Crystal & Space group & System & Method & Remark & Result \\
\hline
coincidence interface of Ir(111) with Al-terminated α-Al2O3(0001) & - & domain-matched at 3:1 surface unit cells, 30° twist, Al2O3 carrying strains of -1.1% and -1.1% & RPBE & not checked against measurements; an idealized interface & work of cleaving inside the Ir, leaving its interfacial layer attached 4.07 J/m² \\
clean (0001) surface of ruthenium & - & reaction Hf(OtBu)4 → C16H35HfO4* + H* (by C-H scission; Hf(OtBu)4 = tetrakis(tert-butoxo)hafnium) at a full inhibitor layer of butanethiol (bound by BuSH → C4H9S* + ½ H2; 5.7 per nm²), less one molecule per cell,, surface cell area 1.57 nm² & r2SCAN+rVV10 & not checked against measurements & transition-state energy (relative to the separated reactants) 1.23 eV; activation barrier (from the adsorbed state) 2.06 eV; shift of the transition-state energy by the inhibitor (inhibited less uninhibited surface, each at its best site) 3.55 eV; reaction energy (from the separated reactants to the adsorbed products) 0.83 eV \\
4H-CSi & - & substitutional Cl on the C site adjacent to substitutional Mg on the Si site, 4H polytype, -1 charge state, C1 symmetry & HSE06 at r2SCAN's lattice & - & mean distance from Mg to 3 C neighbours (for the defect's Mg) 2.023 Å \\
hexagonal Pd2Si & P-62m & O atoms dispersed at random in the lattice interstices, defect-to-lattice-site ratio 5.8:100 & PBEsol & many defects may have changed form on relaxing; a cell changed shape, which a film might not allow & typical distance from O to the nearest O 4.25 Å; typical distance from O to the nearest Si 1.72 Å; typical distance from O to the nearest Pd 2.27 Å; typical distance from Si to the nearest Si 3.33 Å; typical distance from Si to the nearest Pd 2.40 Å; typical distance from Pd to the nearest Pd 2.76 Å \\
solid Zr(C5H4Me)2Cl2 & - & molecular crystal, space group Pnma, 4 formula units per primitive cell, hypothetical packing copied from the Hf analogue & r2SCAN-D4//rev-vdW-DF2 & the same calculation in rev-vdW-DF2 missed its lab check on differences between like compounds; melting and decomposition are ignored; this method overstates metal-organics' vapor pressures, on average over tenfold & log10 of the vapor pressure in Pa (25 °C) -1.4; log10 of the vapor pressure in Pa (100 °C) 2.1; log10 of the vapor pressure in Pa (150 °C) 3.8; log10 of the vapor pressure in Pa (200 °C) 5.1; sublimation temperature at a vapor pressure of 1 Torr 373 K \\
fluorinated m-HfO2(-111) with 18.3 F/nm² & - & ligand transfer F* + BCl3 → Cl* + BFCl2, which hands Cl to a top Hf atom (originally bonded to 5 F and 3 O; already with 1 Cl in place of as many F), 1.31 nm² supercell & r2SCAN+rVV10 & the starting surface has a lower form; the surface is metastable, as it has a lower form & Bader charge of the reacting Hf atom at the transition state 2.72 e; Bader charge of the reacting F atom at the transition state -0.85 e; Bader charge of the reacting B atom at the transition state 2.18 e; Bader charge of the reacting Cl atom at the transition state -0.56 e \\
amorphous oxide with a metal composition of In:Ga:Zn = 4:1:1 & - & O atom (bonded to 2 In and 1 Ga; 3.75 Å from the defect) at interstitial H (charge -1; as a hydroxyl; nearest metals In at 2.4 Å, Zn at 2.5 Å, In at 2.5 Å, In at 2.8 Å and In at 2.9 Å) & r2SCAN & such values missed their lab check; a learned potential made the glass; metals trap two of the electrons, and in HSE06 such forms are almost never as stable as charge +1; includes a lasting rearrangement of the glass & quadrupole coupling C_Q of ¹⁷O 5.31 MHz; field-gradient asymmetry η 0.21 \\
interstitial H in amorphous Ga-Zn oxide (Ga:Zn = 5:1) & - & - & DD-PBE0 & a learned potential made the glass; leaves out levels buried in the valence band & standard deviation over sites of the filled Kohn-Sham level of H (charge -1) 0.20 eV \\
β-Si3N4(0001) (NH2: 6.0/nm², NH: 6.0/nm²) & - & reaction N-H* + SiH2(NHtBu)2 → N-SiH(NHtBu)2* + H2 (first ligand exchange), cell area 1.50 nm² & r2SCAN+rVV10 & - & highest occupied level of the slab (before the step, relative to vacuum) -4.24 eV; lowest unoccupied level of the slab (before the step, relative to vacuum) -0.54 eV; change in the cell's outward dipole (at the transition state, from the surface before the step) -0.26 e Å \\
single interstitial In atom in a-Ta2O5 & - & εF = Eg/2, referenced to the VBM & HSE06 on r2SCAN geometries & not checked against measurements; a learned potential made the glass & most stable charge state 3 e \\
diamond cubic Si & - & substitutional C adjacent to an interstitial H atom, charge 0, spin 1/2, about C3v symmetry, nucleus: Si with 1 H at 2.14 Å and 3 Si at 2.31 Å, with the most spin & DD-PBE0 on HSE06 geometries & - & net spin on the atom (in its Voronoi cell) 0.405 electrons \\
CH2CHC* dissociation to CHCHC* + H* at the (211) surface of iridium & - & - & rev-vdW-DF2 & not checked against measurements & reaction energy (each species adsorbed separately) -0.61 eV \\
clean (110) surface of tungsten & - & reaction MoCl5 → MoCl4* + Cl* at a full inhibitor layer of acetic acid (bound by AcOH → C2H3O2* + ½ H2; 7.4 per nm²), 1.48 nm² supercell, gas pressure 10 Pa & transition-state theory on r2SCAN+rVV10 & not checked against measurements; each molecule is taken to wait as the bound ion; from a constrained structure, not a true saddle; the adsorbed precursor is ionized, so this holds only at about one per cell; the final products' energy is unknown; the inhibitors move aside, over an unknown barrier; with estimated vibrations & log10 of the net rate per site in s⁻¹, ignoring competing reactions (250 °C) -25.6; log10 of the net rate per site in s⁻¹, ignoring competing reactions (400 °C) -17.8; log10 of the net rate per site in s⁻¹, ignoring competing reactions (550 °C) -14.6 \\
cubic IrSn2 & Fm-3m & after r2SCAN structural relaxation & HSE06 + Boltzmann transport with a constant mean free path & the same calculation in r2SCAN missed its lab check & apparent carrier density from the size of the mean Hall coefficient at 295 K 1.96 ×10²² cm⁻³; Hall mobility at 295 K per nm of mean free path 2.60 cm²/(V s) \\
second intermediate in the aqueous cleavage of the Ge-Ge bond of Ge(GeH3)(OH)2-GeH3 (a cluster model of germanium) by HF with acetic acid & - & 3 further explicit waters, etchant at 1 mol/L, its parts already together, associative path; at this point: with the bond broken and a new group on the center & ωB97M-V/SMD//B3LYP-D4 & - & intrinsic atomic orbital charge on the central Ge 1.39 e; intrinsic atomic orbital charge on the leaving Ge -0.37 e; Ge-F Wiberg bond order (new bond) 0.62 \\
O atom adsorbed on H-terminated Co(0001) (one H per fcc hollow) & - & areal density of adsorbates: 1.19 nm⁻² & RPBE & not checked against measurements; at best metastable, as a reacted form is lower in r2SCAN+rVV10; a bond of the surface opens & adsorption energy (negative if bound) -3.80 eV; adsorption energy (against half a free O2 molecule) -0.90 eV \\
reaction RhH(PF3)4(g) + AlH3(N(CH3)3)(g) → RhAl(s) + N(CH3)3(g) + 4 PF3(g) + 2 H2(g) & - & - & RPBE//rev-vdW-DF2 & this method missed its lab check, putting depositions too far uphill & electronic reaction energy -0.79 eV; reaction free energy with each gas at 1 bar (200 °C) -4.47 eV; reaction free energy with each gas at 1 bar (300 °C) -5.17 eV; reaction free energy with each gas at 1 bar (400 °C) -5.85 eV \\
breaking of the Ge-O bond in a cluster model of SiGe, GeH2(SiH3)-OH, on reaction with H3PO4 in the aqueous phase & - & associative pathway, 3 additional explicit waters, etchant concentration 1 mol/L & LC-ωPBE-D3(BJ)/SMD//B3LYP-D4 & this method missed its lab check; no saddle was found, so a constrained structure stands in for it & Gibbs energy of the second transition state relative to the separated reactants (Ge-O breaks, 25 °C) 14.4 kJ/mol \\
gas-phase release of a singly charged chlorine cation from GaCl2(OCH2CF3)⁺ to form GaCl(OCH2CF3) & - & - & ωB97M-V//ωB97X-D3(BJ) & not checked against measurements & dissociation energy at 0 K 6.89 eV \\
gas-phase dissociative ionization e⁻ + Zn(allyl)Me → ZnMe + allyl⁺ + 2 e⁻ & - & - & r2SCAN-D4//ωB97X-D3(BJ) & not checked against measurements & thermochemical threshold energy at 0 K 10.50 eV \\
Y_Hf–V_O pair at the 180° domain wall lying in the (100) plane of the polar o-phase (Pca2₁) of HfO2 & - & tetragonal mode preserved across the wall, polar layers in registry, charge state +1, defect pair at (0.5, 0, 0.5) and (0.25, -0.25, 0.25) in the nonpolar parent cell, 3-fold coordinated O site, one pair per 51 Å² of wall, wall motion with O remaining inside its cation tetrahedron & r2SCAN+rVV10 & not checked against measurements; the wall slides freely from some places; the fixed cell favours places midway through a step; depends on the cell's width; uncorrected for its images' field, which can attract the wall & highest overall climb for the wall to pass the defect (easier direction) 0.894 eV; highest overall climb for the wall to pass the defect (harder direction) 1.165 eV \\
monoclinic Ga2O3 & C2/m & isostructural with β-Ga2O3, a > c > b, 104° between a and c, [10-1] tensile strain under uniaxial stress conditions & r2SCAN & not checked against measurements; in r2SCAN an instability sets in before the peak & engineering tensile strain at the peak stress 10 % \\
gas-phase reaction HfCl4 + Si(OH)(OSiH3)3 → Hf(OSi(OSiH3)3)Cl3 + HCl & - & second reactant: a molecular model of a lone silanol; surface modeled: silica & ωB97X-D3(BJ) & - & reaction entropy at 298 K and 1 bar -48.4 J/(mol K); zero-point contribution to the reaction enthalpy -7.6 kJ/mol \\
Si2ON2 & Cmc21 & Ni on Si's site & r2SCAN with HSE06 band edges & such peaks were too low in GaN; this method missed its lab check on levels & emission peak if radiative (hole capture at charge -2) 2.97 eV \\